Simulation summary

Q: What does ωB97M-V/C-PCM//B3LYP-D4 give for the hydrolysis of the Ge-Ge bond in Ge(GeH3)F2-GeH3 (a cluster model of germanium) in aqueous solution (direct pathway with no adduct intermediate, in pure water, 3 extra water molecules treated explicitly) (remark: this method missed its lab check; the change with temperature is unreliable; ωB97M-V's barriers for Ge and SiGe are far above those from measured etch rates)?
A: The log10 of the Eyring rate per bond in s⁻¹ (80 °C, in pure water) is -11.0 and the log10 of the Eyring rate per bond in s⁻¹ (160 °C, in pure water) is -8.2.

Task: estimate the DFT-r2SCAN result for the I2 stacking fault on (0001) in Cd1 S1 (space group P63mc) (biaxially compressed by 2% in the plane, recurring with a period of 48 Å) (remark: not checked against measurements).
Answer: calculated band gap narrowing 0.014 eV, valence band edge relative to the perfect crystal's 0.002 eV and conduction band edge relative to the perfect crystal's -0.011 eV

Q: What does harmonic transition-state theory on optB88-vdW//rev-vdW-DF2 give for the surface reaction NbCl5_ads + H_ads → NbCl4_ads + HCl_ads on Si-terminated NbSi2(10-12) (remark: the same calculation in rev-vdW-DF2 missed its lab check on barriers; a lower path, on which other bonds change too, may exist)?
A: The log10 of the forward rate constant in s⁻¹ (200 °C, per site at unit coverages) is -7.7, the log10 of the forward rate constant in s⁻¹ (300 °C, per site at unit coverages) is -3.9, the log10 of the forward rate constant in s⁻¹ (400 °C, per site at unit coverages) is -1.3 and the log10 of the backward rate constant in s⁻¹ (300 °C, per site at unit coverages) is 2.6.

Q: What does DD-PBE0 on HSE06 geometries give for a Mn-on-Si substitution in 4H-SiC (4H polytype, charge -1, spin 2, on the quasi-cubic site of Si, about Cs symmetry, nucleus: Si with 4 C at 1.87 to 1.91 Å, 3.1 Å from the atom with the most spin, mean of 3 alike)?
A: The net spin on the atom (in its Voronoi cell) is 0.019 electrons.

Q: What does rev-vdW-DF2 give for the step from cyclo[CCH2CH2CH(O)CHCH2CH2CH]* and O* (initial state) to cyclo[CCH(O)CH2CH2CCHCH2CH2]* and OH* (final state) on the Rh(111) facet?
A: The C-H distance in the transition state (breaking bond) is 1.53 Å, the H-O distance in the transition state (forming bond) is 1.41 Å, the magnitude of the transition state's imaginary frequency (rigid slab) is 1487 cm-1, the net Bader charge on the adsorbate in the transition state is -1.24 e and the zero-point correction to the forward barrier is -0.14 eV.

Task: estimate the DFT-r2SCAN result for a (10-15) twin boundary in MoP with the WC structure (remark: not checked against measurements; a lower structure may exist).
Answer: work of separation to the crystal's plain, relaxed faces 3.95 J/m²

Q: What does PBEsol ΔSCF on r²SCAN+rVV10 geometries give for an Al atom (in C4H10Al; bonded to 2 C, and to 4 Mo of the surface) of reacted AlEt3 (split into C4H10Al (on Mo) and C2H5 (on Mo)) on pristine molybdenum (110) substrate (coverage 0.89 × 10¹⁴ cm⁻²) (remark: its lab check passed, but had no case like this; its calibration, in a metal, may not carry over; other products may be lower)?
A: The core-level Al 2p3/2 binding energy (from the Fermi level, calibrated to one measured line) is 72.19 eV.

Q: What does rev-vdW-DF2 give for a 2-atom nickel nucleus on the surface of monolayer WSe2 (unreacted with the surface) (remark: the same calculation in r2SCAN+rVV10 missed its lab check; an atom lies within the surface; the flat form isn't level)?
A: The energy of the heaped or upright form less the flat-lying form is 1.01 eV.